Computed values

Q: What does PBE0-1/3 give for GaAlPBi [P-4m2]?
A: The calculated band gap is 1.40 eV.

Task: estimate the PBE0-1/3 result for ordered Ga0.75Al0.25N [Pm, no. 6].
Answer: calculated band gap 5.20 eV
In experiments on Ga0.75Al0.25N (alloy), the optical gap is 4.2 eV (film, nanostructure, 10 K, approximate absorption edge, waveguide layer in GaN quantum dot heterostructure, photoluminescence excitation).